Simulation summary

We ran PBE on lithium monoboride in P63/mmc (remark: doubtful: it includes the strain energy of another functional's geometry) and found that its enthalpy of formation is -0.15 eV/atom.
When MgCdSeS in Pc (2 + 2 superlattice) is calculated with PET-OMAD-S (machine-learned potential), the enthalpy of formation is -0.95 eV/atom.
We ran vdW-DF2 on Sb2TaNbC4 in P3m1 (superlattice, 1/1 stacking) (remark: doubtful: it includes the strain energy of another functional's geometry) and found that its enthalpy of formation is 0.54 eV/atom.
We ran rev-vdW-DF2 on NbMoSSeTe2 in P3m1 (superlattice, 1/1 stacking) and found that its enthalpy of formation is -0.60 eV/atom.
We ran PBE on TiTaSi4 in F222 and found that its enthalpy of formation is -0.52 eV/atom.
When AlInGa2N2As2 in Pm (superlattice, 1/1 stacking) is calculated with MACE-MPA-0 (machine-learned potential), the enthalpy of formation is -0.29 eV/atom.
When ordered Ta0.5Nb0.5C in Pmm2 is calculated with PBEsol, the enthalpy of formation is -0.23 eV/atom.
When BAlSbAs in Pm (1 + 1 superlattice) is calculated with TPSS (remark: doubtful: it includes the strain energy of another functional's geometry), the enthalpy of formation is 0.20 eV/atom.